First-principles data

Crystal	Symmetry	Functional	Bulk elastic modulus [GPa]
Mg3Mn2O5	R-3m	r2SCAN+U	163